{"compound": "Hg4Sr3ZnO8", "space_group": "R-3m", "method": "HSE06", "mixing energy relative to HgZnO2 and HgSrO2 in the R-3m structure [meV/atom]": 58.28}